| crystal | symmetry | system | theory | remark | Nb 3d core-level shift with respect to Nb_Zr in the +1 charge state [eV] |
|---|---|---|---|---|---|
| monoclinic ZrO2 | P21/c | C on O's site next to Nb on Zr's site, charge -1, on the O site with 4 Zr at 2.15 to 2.27 Å, atom: Nb with 1 C at 1.93 Å and 6 O at 2.03 to 2.28 Å, part of the defect | PBEsol ΔSCF on r2SCAN geometries | such values missed their lab check, which had only other elements | -2.02 |